Computed values

hydrogen-passivated silicon (111) surface, reaction GeCl4(g) + H* → GeCl3* + HCl(g) (exchange with a surface group; the two bonds swap partners) at a surface Si atom, lateral cell area of 1.15 nm² by r²SCAN+rVV10 → transition-state interatomic distance of the Ge–Si bond made in the reaction 3.06 Å, transition-state interatomic distance of the Cl–H bond made in the reaction 1.85 Å, R(Ge-Cl) in the transition-state geometry, bond broken 2.80 Å, R(Si-H) in the transition-state geometry, bond broken 1.81 Å, lower limit of the transition-state imaginary frequency 830 cm⁻¹